{"compound": "(100) PtNiGeSi surface", "space_group": "#31", "system": "5.3 Å film", "method": "PW91", "remark": "doubtful: it includes the strain energy of another functional's geometry", "surface formation energy [J m-2]": 1.33}
{"compound": "(001) Ti2NbN3 surface", "space_group": "#139", "system": "19.4 Å film", "method": "GGA-PBEsol", "remark": "doubtful: it includes the strain energy of another functional's geometry", "surface formation energy [J m-2]": 1.69}
{"compound": "(100) Li3Mo2AlO6 surface", "space_group": "#12", "system": "4.5 Å film", "method": "GGA-PBE", "remark": "doubtful: it includes the strain energy of another functional's geometry", "surface formation energy [J m-2]": 2.30}
{"compound": "NaZnSb", "space_group": "P4/nmm", "system": "(100) surface, 11.0 Å film", "method": "CHGNet 0.3.0 (machine-learned potential)", "surface formation energy [J m-2]": 0.13}
{"compound": "(100) Mg5ZnO6 surface", "space_group": "#12", "system": "6.3 Å film", "method": "PET-OMAD-S (machine-learned potential)", "surface formation energy [J m-2]": 0.96}
{"compound": "KH", "space_group": "Fm-3m", "system": "(001) surface, 22.4 Å film", "method": "revPBE", "remark": "doubtful: it includes the strain energy of another functional's geometry", "surface formation energy [J m-2]": 0.08}
{"compound": "InGa2AsSb2", "space_group": "P3m1", "system": "(11-20) surface, 6.6 Å film", "method": "GGA-PBE", "surface formation energy [J m-2]": 0.38}
{"compound": "zinc-blende GaP", "space_group": "F-43m", "system": "(110) surface, 5.8 Å film", "method": "SevenNet-l3i5 (machine-learned potential)", "surface formation energy [J m-2]": 0.74, "expt.": "surface energy 1.5 J/m² (single crystal, (110) face, indentation bend fracture)"}